DFT results

a-InGaZnO (In:Ga:Zn = 1:4:1), Ga atom (bonded to 5 O at 1.91 to 1.99 Å), defect-free, quenched sample 7 by r²SCAN (remark: such values missed their lab check; a learned potential made the glass) => nuclear quadrupole coupling constant C_Q of ⁷¹Ga 16.7 MHz, asymmetry parameter η of the electric field gradient tensor 0.52
amorphous Ga2O3, Ga atom (bonded to 4 O; 3.80 Å from the defect) (the higher in coupling of 2 such) at interstitial H (charge +1; as a hydroxyl; nearest metals Ga at 2.4 Å, Ga at 2.4 Å, Ga at 2.5 Å, Ga at 2.5 Å and Ga at 2.6 Å) by HSE06 on r2SCAN geometries (remark: such values missed their lab check; a learned potential made the glass) => nuclear quadrupole coupling constant C_Q of ⁷¹Ga 17.8 MHz
amorphous In-Ga-O with In:Ga = 1:2, Ga atom (bonded to 4 O; 2.73 Å from the defect) at interstitial H (charge -1; as a hydroxyl; nearest metals Ga at 2.4 Å, Ga at 2.6 Å, In at 2.6 Å, Ga at 2.7 Å and In at 3.0 Å) by r²SCAN (remark: such values missed their lab check; a learned potential made the glass; metals trap two of the electrons, and in HSE06 such forms are almost never as stable as charge +1) => nuclear quadrupole coupling constant C_Q of ⁷¹Ga 12.0 MHz, asymmetry parameter η of the electric field gradient tensor 0.61
amorphous Ga-Zn-O with Ga:Zn = 5:1, Ga atom (bonded to 5 O; to 4 O without the defect; 3.23 Å from the defect) at interstitial H (charge -1; as a hydroxyl; nearest metals Ga at 2.4 Å, Ga at 2.6 Å, Ga at 2.7 Å, Zn at 3.0 Å and Ga at 3.2 Å) by r²SCAN (remark: such values missed their lab check; a learned potential made the glass; metals trap two of the electrons) => nuclear quadrupole coupling constant C_Q of ⁷¹Ga -17.3 MHz, asymmetry parameter η of the electric field gradient tensor 0.89
amorphous Ga-Zn-O with Ga:Zn = 1:1, Ga atom (bonded to 4 O; 3.79 Å from the defect) at interstitial H (charge +1; as a hydroxyl; nearest metals Zn at 2.5 Å, Ga at 2.5 Å, Ga at 2.5 Å, Ga at 2.6 Å and Zn at 2.8 Å) by LAK on r2SCAN geometries (remark: such values missed their lab check; a learned potential made the glass; includes a lasting rearrangement of the glass; the sign means little, as η is near 1) => nuclear quadrupole coupling constant C_Q of ⁷¹Ga 9.9 MHz
amorphous In-Ga oxide (In:Ga = 1:1), Ga atom (bonded to 4 O; to 5 O without the defect; 3.06 Å from the defect) at interstitial H (charge -1; as H on metal; nearest metals In at 1.8 Å, In at 2.0 Å, Ga at 3.1 Å, Ga at 3.5 Å and Ga at 3.7 Å) by r²SCAN (remark: such values missed their lab check; a learned potential made the glass; usually not the lowest form at this charge) => nuclear quadrupole coupling constant C_Q of ⁷¹Ga -21.0 MHz, asymmetry parameter η of the electric field gradient tensor 0.63
amorphous In-Ga-O with In:Ga = 1:5, Ga atom (bonded to 4 O; 3.28 Å from the defect) at interstitial H (charge +1; as a hydroxyl; nearest metals Ga at 2.2 Å, Ga at 2.5 Å, In at 2.6 Å, Ga at 2.8 Å and Ga at 3.0 Å) by r²SCAN (remark: such values missed their lab check; a learned potential made the glass) => nuclear quadrupole coupling constant C_Q of ⁷¹Ga -19.3 MHz, asymmetry parameter η of the electric field gradient tensor 0.62